Calculations on the transition state in the aqueous cleavage of the Ti-N bond of Ti(NH2)3-NHTi(NH2)3 (a cluster model of a nitrogen-rich nitride of Ti) by HCl (3 further explicit waters, etchant at 1 mol/L, its parts already together, direct path with no adduct; at this point: Ti-N breaks) with B3LYP-D4/C-PCM yield a Ti-N distance (bond to the leaving group) of 3.266 Å and a magnitude of the imaginary frequency of 118 cm-1.
With ωB97X-D3(BJ), we obtain for the product complex of the gas-phase ligand exchange Ti(N(CH3)2)4 + Al(CH3)2Cl → Ti(N(CH3)2)3Cl + Al(N(CH3)2)(CH3)2 (calculated as a singlet) a Ti-N distance (bond that the reaction breaks) of 2.21 Å, a Ti-N Mayer bond order (bond that the reaction breaks) of 0.46, a Al-Cl distance (bond that the reaction breaks) of 4.74 Å, a Al-Cl Mayer bond order (bond that the reaction breaks) of 0.00, a Ti-Cl distance (bond that the reaction forms) of 2.34 Å and a Ti-Cl Mayer bond order (bond that the reaction forms) of 1.09.